Simulation summary

At the HSE06 on r2SCAN geometries level, an O atom (bonded to 2 In and 1 Ga; 2.94 Å from the defect) at an O vacancy holding two H (charge +2; as one H on metal and a hydroxyl; the missing O was bonded to 2 In and 2 Ga; nearest metals Ga at 1.9 Å, Ga at 2.4 Å, In at 2.5 Å, In at 3.0 Å and In at 3.4 Å) in a-InGaZnO (In:Ga:Zn = 2:3:1) (remark: such values missed their lab check; a learned potential made the glass) shows a ¹⁷O NMR quadrupolar coupling parameter C_Q of 5.28 MHz.